First-principles data

[r2SCAN with spin–orbit coupling] AgInGeSe4 [I-4], electrons in the conduction band: Seebeck coefficient (1e+18 cm⁻³ doping, 900 K) = -446 μV K⁻¹, Seebeck coefficient (1e+19 cm⁻³ doping, 900 K) = -256 μV K⁻¹, Seebeck coefficient (1e+20 cm⁻³ doping, 900 K) = -118 μV K⁻¹
[r2SCAN] YAlCO [P63mc], at 600 K: κL,a = 9.0 W m-1 K-1, lattice thermal conductivity along the b axis = 9.0 W m-1 K-1, κL along c = 8.6 W m-1 K-1
[r2SCAN] MgHfN2 [I41/amd], at 300 K: κ_lat = 15 W m-1 K-1, phonon thermal conductivity of the isotopically pure crystal = 16 W m-1 K-1, phonon thermal conductivity for a grain size of 100 nm = 6.1 W m-1 K-1, lattice contribution to the thermal diffusivity = 5.5 mm²/s, ρc_v = 2.82 MJ/(m³ K), heat-capacity-weighted anharmonic phonon linewidth as a percentage of frequency = 1.6
[HSE06 with spin–orbit coupling] K5Te3 [I4/m]: intrinsic carrier concentration at 600 K = 3.6e+17 per cm³, intrinsic carrier concentration at 900 K = 5.5e+18 per cm³
[r2SCAN and HSE06] Mg2MnN2 [C2/m]: static relative permittivity = 20.7
[r2SCAN with spin–orbit coupling] Ba2Mg3H10 [C2/m], electrons: Seebeck coefficient (1e+18 cm⁻³ doping, 600 K) = -589 μV K⁻¹, Seebeck coefficient (1e+19 cm⁻³ doping, 600 K) = -391 μV K⁻¹, Seebeck coefficient (1e+20 cm⁻³ doping, 600 K) = -201 μV K⁻¹, Seebeck coefficient (1e+21 cm⁻³ doping, 600 K) = -61 μV K⁻¹
[r2SCAN] Na3Fe2S4 [Pnma]: rms displacement of S along the a axis at 298 K = 0.120 Å, rms displacement of S along the b axis at 298 K = 0.114 Å, square root of the c-axis mean-square displacement (MSD) of S at 298 K = 0.130 Å
[HSE06 with spin–orbit coupling] InSe3 [P1], free holes: Seebeck coefficient (1e+18 cm⁻³ doping, 300 K) = 602 μV K⁻¹, Seebeck coefficient (1e+19 cm⁻³ doping, 300 K) = 405 μV K⁻¹, Seebeck coefficient (1e+20 cm⁻³ doping, 300 K) = 220 μV K⁻¹, Seebeck coefficient (1e+21 cm⁻³ doping, 300 K) = 59 μV K⁻¹
[r2SCAN+rVV10] Zn(O2)F2 [P2/c] (remark: without LO-TO splitting): ω_max(Γ) = 1615 cm-1
[r2SCAN+U] YMnAlO5 [Pbam], at 300 K: median MFP of heat-carrying phonons = 96 nm, median vg (heat carriers) = 4.3 km s⁻¹, median lifetime of heat-carrying phonons = 15 ps
[r2SCAN] Pr3UO6Cl3 [P63/m], at 300 K: lattice thermal conductivity along the a axis within a single 100 nm grain = 0.95 W m-1 K-1, intragrain lattice thermal conductivity along b for a grain size of 100 nm = 0.95 W m-1 K-1, intragranular κ_lat along the c axis (grain size 100 nm) = 2.3 W m-1 K-1
[r2SCAN] Li2Cu3(SeO3)2(SeO4)2 [C2/c] (remark: without LO-TO splitting): ω_max(Γ) = 902 cm-1
[r2SCAN] Mg4SnGe [R-3m], at 300 K: cubic anharmonic force as a percentage of the harmonic force at classical thermal displacements = 21, percent 4-phonon contribution to τ⁻¹ of heat-carrying phonons = 5, Wigner coherence term as a percentage of total κL = 4
[r2SCAN] Mg3ZnS4 [P-43m]: constant-volume specific heat capacity at 298 K = 0.659 kJ/(kg K)
[HSE06 with spin–orbit coupling] K2Au2SnS4 [P-1], electrons in the conduction band: peak relaxation-time-normalized power factor at 300 K with S at least 100 μV K⁻¹ in absolute value = 2.7 ×10¹⁰ W/(m K² s), peak relaxation-time-normalized power factor at 600 K with S at least 100 μV K⁻¹ in absolute value = 7.0 ×10¹⁰ W/(m K² s), peak relaxation-time-normalized power factor at 900 K with S at least 100 μV K⁻¹ in absolute value = 14 ×10¹⁰ W/(m K² s)
[r2SCAN] SrCaZnAsP [Cmc21] (remark: signs depend on the cell's orientation): r23 (electronic contribution) = -0.27 pm/V, r13 (electronic contribution) = 0.03 pm/V, r33 (electronic contribution) = -0.67 pm/V, r42 (electronic contribution) = -0.26 pm/V, r51 (electronic contribution) = 0.03 pm/V
[r2SCAN] pyrochlore Tm2Ru2O7, at 300 K: cubic anharmonic force as a percentage of the harmonic force at classical thermal displacements = 14, percent 4-phonon contribution to τ⁻¹ of heat-carrying phonons = 8, Wigner coherence term as a percentage of total κL = 11
[r2SCAN+rVV10] AuAl5Te8 [P-42m], at 300 K: κL,a = 1.5 W m-1 K-1, lattice thermal conductivity along the b axis = 1.5 W m-1 K-1, κL along c = 0.45 W m-1 K-1
[r2SCAN] SrZrTeO6 [P-31c], at 600 K: cutoff frequency for 50% of the phonon heat transport in 100 nm grains = 65 cm-1, cutoff frequency for 90% of the phonon heat transport in 100 nm grains = 257 cm-1
[r2SCAN] Ba2AlTaO6 [Fm-3m], at 300 K: κ_lat = 8.6 W m-1 K-1, phonon thermal conductivity of the isotopically pure crystal = 8.6 W m-1 K-1, phonon thermal conductivity for a grain size of 100 nm = 5.4 W m-1 K-1, lattice contribution to the thermal diffusivity = 3.3 mm²/s, ρc_v = 2.59 MJ/(m³ K), heat-capacity-weighted anharmonic phonon linewidth as a percentage of frequency = 1.8
[r2SCAN] Zr5CSb3 [P63/mcm]: F_vib(50 K) = 34 meV/atom, F_vib(100 K) = 31 meV/atom, F_vib(200 K) = 13 meV/atom, F_vib(298 K) = -16 meV/atom, F_vib(600 K) = -145 meV/atom, F_vib(1000 K) = -376 meV/atom
[HSE06 with spin–orbit coupling] Ba3P4 [Fdd2], free holes: Seebeck coefficient (1e+18 cm⁻³ doping, 600 K) = 632 μV K⁻¹, Seebeck coefficient (1e+19 cm⁻³ doping, 600 K) = 436 μV K⁻¹, Seebeck coefficient (1e+20 cm⁻³ doping, 600 K) = 255 μV K⁻¹, Seebeck coefficient (1e+21 cm⁻³ doping, 600 K) = 122 μV K⁻¹
[r2SCAN+U] CuMgCoF6 [C2/c], at 600 K: κ_lat = 2.0 W m-1 K-1, phonon thermal conductivity of the isotopically pure crystal = 2.0 W m-1 K-1, phonon thermal conductivity for a grain size of 100 nm = 1.9 W m-1 K-1, lattice contribution to the thermal diffusivity = 0.56 mm²/s, ρc_v = 3.56 MJ/(m³ K), heat-capacity-weighted anharmonic phonon linewidth as a percentage of frequency = 7.4
[HSE06 with spin–orbit coupling] CuPN2 [I-42d], electrons in the conduction band: Seebeck coefficient (1e+18 cm⁻³ doping, 900 K) = -516 μV K⁻¹, Seebeck coefficient (1e+19 cm⁻³ doping, 900 K) = -320 μV K⁻¹, Seebeck coefficient (1e+20 cm⁻³ doping, 900 K) = -142 μV K⁻¹